DFT results

Task: estimate the r²SCAN result for Ca2Cu6P5(101) surface (space group I4/mmm) (top layer Cu, then P, P, Cu and Ca).
Answer: change in distance of the outermost Cu atoms from the slab midplane on relaxation -0.29 angstrom

Q: What does r²SCAN give for dysprosium chromate zircon(101) surface (top layer Dy, then O)?
A: The change in distance of the outermost Dy atoms from the slab midplane on relaxation is -0.39 angstrom.

Task: estimate the r²SCAN+rVV10 result for Zn2Sn2As3P(001) surface (space group C2) (top layer a half layer of As, then Zn).
Answer: change in distance of the outermost As atoms from the slab midplane on relaxation -0.16 angstrom

Task: estimate the r²SCAN result for RbNaO(001) surface (space group P4/nmm) (top layer Rb, then O) (remark: The ionisation energy lies outside the usual range, so it may be wrong).
Answer: change in distance of the outermost Rb atoms from the slab midplane on relaxation 0.05 angstrom

Q: What does r²SCAN+rVV10 give for chalcopyrite cadmium tin phosphide(110) surface (top layer CdSnP2, then CdSnP2)?
A: The change in distance of the outermost Cd atoms from the slab midplane on relaxation is -0.41 angstrom and the change in distance of the outermost Sn atoms from the slab midplane on relaxation is -0.45 angstrom.

Q: What does r²SCAN give for xenotime thulium phosphate(100) surface (top layer O, then TmPO2)?
A: The change in distance of the outermost O atoms from the slab midplane on relaxation is -0.01 angstrom.

Task: estimate the r²SCAN result for SrPdAs(0001) surface (space group P6_3/mmc) (top layer a half layer of Sr, then PdAs).
Answer: change in distance of the outermost Sr atoms from the slab midplane on relaxation -0.44 angstrom

Task: estimate the r²SCAN+rVV10 result for the (100) surface plane of TmSb (thulium antimonide) (space group Fm-3m) (top layer TmSb, then TmSb).
Answer: change in distance of the outermost Tm atoms from the slab midplane on relaxation -0.12 angstrom and change in distance of the outermost Sb atoms from the slab midplane on relaxation 0.12 angstrom

Q: What does r²SCAN give for the (10-10) surface plane of Ru (ruthenium) (space group P6_3/mmc) (top layer Ru, then 2 Ru)?
A: The change in distance of the outermost Ru atoms from the slab midplane on relaxation is -0.07 angstrom.

Task: estimate the r²SCAN result for HfAu2(110) surface (space group I4/mmm) (top layer HfAu2, then HfAu2).
Answer: change in distance of the outermost Hf atoms from the slab midplane on relaxation -0.03 angstrom and change in distance of the outermost Au atoms from the slab midplane on relaxation 0.03 angstrom

Q: What does r²SCAN give for CaCu4P3(001) surface (space group P4/mmm) (top layer a half layer of Ca, then P)?
A: The change in distance of the outermost Ca atoms from the slab midplane on relaxation is -0.22 angstrom.

Q: What does r²SCAN+U give for the (110) surface of SrMnO3 (space group Pm-3m) (ending in half a plane of O over SrMnO)?
A: The change in distance of the outermost O atoms from the slab midplane on relaxation is -0.24 angstrom.

Q: What does r²SCAN+rVV10 give for Au2TiTe3(20-1) surface (space group C2/m) (top layer Te, then Te and TiTe)?
A: The change in distance of the outermost Te atoms from the slab midplane on relaxation is 0.00 angstrom.

Task: estimate the r²SCAN result for B1 niobium carbide(100) surface (top layer NbC, then NbC).
Answer: change in distance of the outermost Nb atoms from the slab midplane on relaxation -0.15 angstrom and change in distance of the outermost C atoms from the slab midplane on relaxation 0.02 angstrom

Task: estimate the r²SCAN result for Mg2ZnO3(10-11) surface (space group P-3m1) (top layer a half layer of Zn, then O).
Answer: change in distance of the outermost Zn atoms from the slab midplane on relaxation -0.22 angstrom

Task: estimate the r²SCAN result for Nb4MoSb4(100) surface (space group I4/m) (top layer Sb, then Nb).
Answer: change in distance of the outermost Sb atoms from the slab midplane on relaxation 0.42 angstrom